DFT results

With HSE06+D3(BJ)//r²SCAN+rVV10, we obtain for a single Mn adatom on Si(111), with one H on each top Si atom (remark: the same calculation in r2SCAN+rVV10 missed its lab check on metal adatoms; the adatom is metastable, as it's lower once it enters or rearranges the surface; D3's coefficients switch near this geometry) an energy of adsorption from the free atom (negative for stable adsorption) of 0.041 eV.
With RPBE, we obtain for a single W adatom on W(110) with Bi in a quarter of its top layer (remark: the same calculation in r2SCAN+rVV10 missed its lab check on metal adatoms; the adatom is metastable, as it's lower once it enters or rearranges the surface; the added element's arrangement is assumed) an energy of adsorption from the free atom (negative for stable adsorption) of -5.253 eV.
With r²SCAN+rVV10, we obtain for a single Cu adatom on a coherently strained Ir bilayer on a substrate of Ru(0001) (remark: this method missed its lab check on metal adatoms; the program warned about an electronic state; the added element's arrangement is assumed) an energy of adsorption from the free atom (negative for stable adsorption) of -3.788 eV.
With GGA-PBEsol, we obtain for an isolated Zn adatom on Mo(110) (remark: the same calculation in r2SCAN+rVV10 missed its lab check on metal adatoms) an energy of adsorption from the free atom (negative for stable adsorption) of -1.814 eV.